{"formula": "Tl2Cs3I3Br2", "sg": "I4/mmm, No. 139", "xc": "r²SCAN+rVV10", "computed band gap [eV]": 3.22}
{"formula": "ZrPbO3", "sg": "R-3, No. 148", "xc": "HSE06 hybrid DFT", "computed band gap [eV]": 3.87}
{"formula": "K2NiF4-type NiRb2F4", "xc": "HSE06 hybrid DFT", "computed band gap [eV]": 6.24}
{"formula": "AuAgTiZr", "sg": "P4mm, No. 99", "xc": "r2SCAN meta-GGA", "computed band gap [eV]": 0.00}